Computed values

Task: estimate the WC result for the (100) facet of CaCu2As2 [P4/nmm, No. 129] (4.1 Å film).
Answer: theoretical energy band gap 0.00 eV